YScGa6 (space group P4/mmm)
functional: WC
volume: 17.9 Å³ per atom

CoCuNiTi (space group No. 47)
functional: DFT-r2SCAN
bulk modulus: 202 GPa

C12H10Br2CdN2O4 (space group P-1)
functional: DD-RSH-CAM
computed smallest direct gap: 5.288 eV

Hg2Mg3STe4 (space group No. 160)
functional: DFT-HSE06
computed band gap: 1.20 eV

La2O5Se2Sn2 (space group No. 139)
functional: MACE-MPA-0+D3(BJ) (machine-learned potential)
elastic constant C44: 29.43 GPa
Poisson's ratio (Hill average): 0.285
longitudinal speed of sound in a polycrystal: 4.727 km/s
transverse speed of sound in a polycrystal: 2.591 km/s
elastic Debye temperature: 324.0 K

Pd6SbTe2 (space group I4mm), +1% biaxial strain in the (001) plane
functional: DFT-HSE06
computed band gap: 0.00 eV

Au2CCoMg (space group No. 123), in the MgRh2CoC lattice
functional: DFT-r2SCAN
mean distance to the nearest neighbour: 2.118 Å
mean distance from the Au site to its 2 nearest neighbours: 2.022 Å

Al2As3B2N (space group No. 38), in the Ga2B2NAs3 lattice
functional: DFT-HSE06
density of states within about 0.2 eV of the Fermi level: 0.091 states/eV per atom

Al3Ti5 (space group No. 140)
functional: PET-OMat-S (machine-learned potential)
lowest optical phonon at the zone centre (negative if imaginary): 50.64 cm⁻¹

Cd2N4VW (space group No. 187), in the Cd2WMoN4 lattice
functional: revTPSS
net magnetic moment: 0.09 μB per atom

GeO (space group P63mc)
functional: DD-r2SCANH
computed band gap: 2.45 eV

InN8ScY6 (space group No. 12), (001)-plane biaxial strain: +2%
functional: SevenNet-0 (machine-learned potential)
volume: 14.6 Å³ per atom